Calculated properties

With HSE06 hybrid DFT, we obtain for a (001) film of Ni3Bi2Te2 (about 12 Å thick (on the ordered crystal's own axes), with P for the outermost Bi) an electronic density of states near the Fermi level (within about 0.2 eV) of 0.457 states/eV per atom. Calculations on Y5AgIn4 in P4/mmm with BLYP yield a calculated Eg of 0.00 eV. With DFT (PBEsol), we obtain for orthorhombic BeN₂Si (010) in #33 (11.5 Å film) an EA of 3.07 eV. With EAM (force field), we obtain for AgAl₅ in #164 a Voigt–Reuss–Hill shear modulus of 27.66 GPa, a Young's modulus (Voigt–Reuss–Hill average) of 75.06 GPa, a second-order elastic constant C11 of 127.5 GPa, a second-order elastic constant C12 of 69.78 GPa, a second-order elastic constant C13 of 65.56 GPa and a second-order elastic constant C33 of 128.4 GPa. With r2SCAN meta-GGA, we obtain for CoNi₂Pt (100) in #139 (5.4 Å film) (remark: doubtful: it includes the strain energy of another functional's geometry) a surface energy σ of 2.29 J m-2. With r²SCAN+SOC, we obtain for the (010) surface of CsZnAs in C2/m (6.3 Å film) an EA of 2.60 eV. Calculations on P_S (site 1 of 8) in Hf₂NbS₈Zr in #156 (1 in 24) with vdW-DF2 yield an electronic density of states near the Fermi level (within about 0.4 eV) of 0.304 states/eV per atom. Calculations on Ta_Zr (next to 2 Ni and 10 Si) in NiSi₃Zr₂ in #69 (1 in 8) with OFR2 yield an electronic density of states near the Fermi level (within about 0.4 eV) of 0.298 states/eV per atom. With r2SCAN meta-GGA, we obtain for Ba₅Cd₂Zn₄ in #38 an E_f of -0.22 eV per atom. With DFT (PBEsol), we obtain for vanadium incorporated on the Cd sublattice in CdHg₂SeTe₂ in #119 (1 in 5) (remark: doubtful) a substitution energy of 1.27 eV. Calculations on the (10-11) surface of GeSi5 in R32 (11.1 Å film, hydrogen-capped) with optB86b-vdW yield an EA of 3.58 eV. With HSE06 hybrid DFT, we obtain for Cu₂SnTe₃ in #44 an electronic density of states near the Fermi level (within about 0.4 eV) of 0.054 states/eV per atom. With DFT (PBEsol), we obtain for BaPdZn₂ in #63 an E_f of -0.42 eV per atom. With optB88-vdW, we obtain for Pb_Ag in AgBrH₃N in #11 (1 in 8) a M_tot per cell of 0.999 μ_B and a maximum site-projected spin moment of 0.381 μ_B. Calculations on S substituting for Se (site 2 of 3) in WMoSe3Te in Pmm2 (1 in 12) with HSE06+D3(BJ) yield a calculated largest Eg near the Fermi energy of 0.915 eV and a calculated HOMO-LUMO energy gap ΔEHL of 0.915 eV. Calculations on Ta_Zr (next to 6 P) in P₃SZr₄ in #166 (1 in 16) with r2SCAN meta-GGA (remark: doubtful: the cells may differ in a second way, such as a distortion that only some of them made, so their differences needn't come from the stated change) yield an electronic density of states near the Fermi level (within about 0.4 eV) of 0.409 states/eV per atom. Calculations on As₂GaIn (110) in #38 (8.7 Å film) with SG4 yield an electronic density of states near the Fermi level (within about 0.2 eV) of 0.294 states/eV per atom. Calculations on Vac_Au⁰ in AuBa₂ in #139 (27-atom cell, Ba-rich) with PET-OMat-S (machine-learned potential) yield a formation energy E_f of 0.11 eV. With r²SCAN+rVV10, we obtain for Ga₆S₃Se₂Te in #156 an E_f of -0.66 eV per atom. With HSE06+D3, we obtain for a freestanding sheet of HgSe in #62 (1 layer) a calculated Eg of 1.81 eV. In the lab, bulk HgSe (F-43m) shows a band gap of 0.0 eV (zero-gap material). Calculations on Zn_Sn⁰ in Ga₂N₄SnZn in #82 (40-atom cell) with r2SCAN meta-GGA (remark: doubtful: the moment doesn't fit the electron count, so bands are partly filled on this k-mesh) yield a M_tot per cell of 1.185 μ_B and a maximum site-projected spin moment of 0.152 μ_B. Calculations on a neutral Br vacancy (next to 2 Ge and 1 Pb) in a sheet of PbGe2Br6 (27-atom cell) with DFT (PBEsol) yield a work function of 4.74 eV. With DFT (PBEsol), we obtain for Co₅IrTi₂V₄ in #44 a magnetization M of 0.75 Bohr magnetons per atom. With DFT (PBEsol), we obtain for Cu₄Hf₂Ni₃ in #12 (remark: without LO-TO splitting) an ω_max(Γ) of 385 cm⁻¹.